First-principles data

Calculations on B3Ca4O10Y (space group Cm) (element: O, site: O2) with BSE on r2SCAN yield a redshift of the first oxygen K-edge peak from the conduction band onset by the Bethe-Salpeter equation of 1.3 eV and an O K-edge XLD of 3.97 Mb.
Calculations on Ba5Bi2O2 (space group C2/m) (element: O) with BSE on r2SCAN yield a redshift of the first oxygen K-edge peak from the conduction band onset by the Bethe-Salpeter equation of -1.7 eV and an O K-edge XLD of 0.88 Mb.
Calculations on monazite-type LaO4V (element: O) with BSE on r2SCAN yield a redshift of the first oxygen K-edge peak from the conduction band onset by the Bethe-Salpeter equation of 2.6 eV and an O K-edge XLD of 2.79 Mb.
Calculations on Ge2O7Sr3 (space group P21/c) (element: O) with BSE on r2SCAN yield a redshift of the first oxygen K-edge peak from the conduction band onset by the Bethe-Salpeter equation of 1.8 eV and an O K-edge XLD of 3.88 Mb.
With BSE on r2SCAN, we obtain for CsO3V (space group Pbcm) (element: O, site: O3) a redshift of the first oxygen K-edge peak from the conduction band onset by the Bethe-Salpeter equation of 3.1 eV and an O K-edge XLD of 5.48 Mb.
With BSE on r2SCAN, we obtain for CdP4O11 (space group P-1) (element: O, site: O3) a redshift of the first oxygen K-edge peak from the conduction band onset by the Bethe-Salpeter equation of 0.4 eV and an O K-edge XLD of 2.70 Mb.
With BSE on r2SCAN, we obtain for BeO2Zn (space group Pna21) (element: O, site: O2) a redshift of the first oxygen K-edge peak from the conduction band onset by the Bethe-Salpeter equation of -1.2 eV and an O K-edge XLD of 1.65 Mb.
With BSE on r2SCAN, we obtain for CuLuO3 (space group Pnma) (element: O, site: O1) a redshift of the first oxygen K-edge peak from the conduction band onset by the Bethe-Salpeter equation of 0.3 eV and an O K-edge XLD of 4.23 Mb.
Calculations on Ba4CCaCu2O9 (space group Amm2) (element: O, site: O6) with BSE on r2SCAN yield a redshift of the first oxygen K-edge peak from the conduction band onset by the Bethe-Salpeter equation of 2.1 eV and an O K-edge XLD of 4.86 Mb.
Calculations on M'-type O4TaTm (element: O, site: O2) with BSE on r2SCAN yield a redshift of the first oxygen K-edge peak from the conduction band onset by the Bethe-Salpeter equation of 1.3 eV and an O K-edge XLD of 1.32 Mb.
With BSE on r2SCAN, we obtain for CrCsFO3 (space group Cc) (element: O, site: O2) a redshift of the first oxygen K-edge peak from the conduction band onset by the Bethe-Salpeter equation of 4.9 eV and an O K-edge XLD of 3.91 Mb.